Simulation summary

rhombohedral ZrTiN$_{2}$ in R-3m, no. 166, -3.6% (0001) biaxial strain by DFT-PBE → DOS near E$_{F}$ (about ±0.2 eV) 0.368 states/eV per atom, total energy per atom referenced to zero strain 41.46 meV atom⁻¹, average in-plane stress (tensile positive) -17.50 GPa
tetragonal CrTiCN in P4/mmm, no. 123 by PW91 (remark: not the ground state) → DOS near E$_{F}$ (about ±0.2 eV) 0.586 states/eV per atom, average v$_{F}$ 3.390 10⁵ m/s, degree of spin polarisation around E$_{F}$ 46.20 %, largest on-site spin moment 1.822 μ_B
trigonal TaWS$_{3}$Se in P3m1, no. 156 by PBE+D3(BJ) → DOS near E$_{F}$ (about ±0.2 eV) 0.407 states/eV per atom
cubic CuBaH$_{3}$ in Pm-3m, no. 221 by vdW-DF-cx (remark: doubtful) → DOS near E$_{F}$ (about ±0.2 eV) 0.057 states/eV per atom
orthorhombic In$_{3}$AlN$_{3}$As in Pmmm, no. 47 by DFT-PBE → DOS near E$_{F}$ (about ±0.2 eV) 0.174 states/eV per atom
GeSi4C4Sn in Imm2, +1% biaxial strain in the (001) plane by DFT-PBE → DOS near E$_{F}$ (about ±0.2 eV) 0.098 states/eV per atom, average in-plane stress (tensile positive) 2.789 GPa
monoclinic TaPtS$_{4}$ in P2/m, no. 10, at 0.5 GPa by PBE+D3(BJ) → DOS near E$_{F}$ (about ±0.2 eV) 0.560 states/eV per atom
PtAu in R-3m by revPBE → DOS near E$_{F}$ (about ±0.2 eV) 0.573 states/eV per atom, average v$_{F}$ 6.440 10⁵ m/s